We ran r2SCAN on Zr3TaCo8 [R3m] and found that its mean atomic volume is 13.7 Å³ per atom.